compound  system  method  remark  result
oxygen vacancy containing two hydrogen atoms, low-density amorphous InGaZnO<sub>4</sub>, 5.53 g/cc  mean value over the sites  r²SCAN + transition-state theory  a learned potential made the glass; not checked against measurements  log10 of the hop rate (s⁻¹) for the lowest-barrier H jump between metal atoms, charge state 0, 100 °C 1.0
interstitial H in amorphous In-Si-Zn oxide (In:Si:Zn = 3:1:2)  mean over sites  DD-PBE0 + transition-state theory with r²SCAN prefactors  a learned potential made the glass; not checked against measurements; in r2SCAN it would probably ionise first at some sites  log10 of the hop rate (s⁻¹) for the lowest-barrier H jump between metal atoms, charge state -1, 100 °C 1.7; log10 of the hop rate (s⁻¹) for the lowest-barrier H jump between metal atoms, charge state -1, 250 °C 5.0; log10 of the hop rate (s⁻¹) for the lowest-barrier H jump between metal atoms, charge state -1, 400 °C 6.8
vacant O site in amorphous In–Sn–Zn oxide (In:Sn:Zn = 1:1:1)  mean value over the sites  HISS + transition-state theory with r²SCAN prefactors  a learned potential made the glass; not checked against measurements  base-10 logarithm of the transition-state-theory rate (per second) for the lowest-barrier vacancy hop, q = +2, 100 °C 4.1; base-10 logarithm of the transition-state-theory rate (per second) for the lowest-barrier vacancy hop, q = +2, 250 °C 6.6; base-10 logarithm of the transition-state-theory rate (per second) for the lowest-barrier vacancy hop, q = +2, 400 °C 8.1
interstitial H in amorphous In-Al-Zn oxide (In:Al:Zn = 3:1:2)  mean over sites  HSE06 + transition-state theory with r²SCAN prefactors  a learned potential made the glass; not checked against measurements; in r2SCAN it would probably ionise first at some sites  log10 of the hop rate (s⁻¹) for the lowest-barrier H jump between metal atoms, charge state -1, 100 °C 2.9; log10 of the hop rate (s⁻¹) for the lowest-barrier H jump between metal atoms, charge state -1, 250 °C 5.8; log10 of the hop rate (s⁻¹) for the lowest-barrier H jump between metal atoms, charge state -1, 400 °C 7.4